First-principles data

N3Sc4 (01-18) surface (R-3m); the study of adsorption in HSE06+D4 (starting from r2SCAN's structures); adsorption energy of H by HSE06+D4: -0.73 eV
Co2Ga9Y3 (Immm); r²SCAN; calculated band gap: 0.0 eV
BaBiClO2 (Cmcm); r2SCAN+rVV10; magnetic moment: 0.0 μB per atom
RhTa3 (Pm-3n); GGA-PBEsol; formation energy: -0.3 eV per atom
In2Se5 (C2/m), element: In; r2SCAN+rVV10; field gradient Vzz at In: -10.87 10²¹ V/m²; asymmetry η of the gradient at In: 0.42; quadrupole coupling of ¹¹⁵In: 202.8 MHz; frequency of ¹¹⁵In's highest NQR line: 33.3 MHz
Al2Nb3O (P4_132); r²SCAN; density: 6.64 g/cm³; cohesive energy: 5.85 eV/atom; states at Fermi level: 0.48 per eV per atom
Ba3Pd2Zn (101) surface (Pnma); r²SCAN (remark: on (101), nearest to Ba); barrier to splitting adsorbed H2S in r2SCAN: 0.01 eV; transition-state energy for splitting H2S in r2SCAN: -0.401 eV
P3S4Y8 (C2/m); r²SCAN; density: 4.49 g/cm³; energy above competing phases: 16 meV/atom; cohesive energy: 5.67 eV/atom; states at Fermi level: 0.36 per eV per atom
CuPt-type AgPd; r²SCAN; mean surface energy of the equilibrium shape: 1.297 J/m²; flatness of the equilibrium shape: 1; elongation of the equilibrium shape: 1.04; sphericity of the equilibrium shape: 0.93; formation energy of a 5 nm particle: 0.090 eV per atom
PbPtTe (P2_13); r²SCAN; calculated band gap: 0.0 eV
CsHgTe3Y (110) surface (Cmcm); r2SCAN+rVV10 (remark: perhaps lowered by a distortion); surface energy: 0.4 J/m²
CaGa6Y2 (P6/mmm); r²SCAN; mean energy of a set of vacancies: 1.86 eV
Al3Pd (001) surface (P2_1/m); r²SCAN; work function: 4.5 eV
InS2Sc (P6_3/mmc); r²SCAN; magnetic moment: 0.0 μB per atom
Al2O7Sn2 (C2/c); r²SCAN; density: 4.72 g/cm³; energy above competing phases: 157 meV/atom; cohesive energy: 5.42 eV/atom
ordered Hg0.75Cd0.25Te (P-43m); HSEsol; calculated least direct gap: 0.29 eV; density: 7.48 g/cm³; energy above competing phases: 2 meV/atom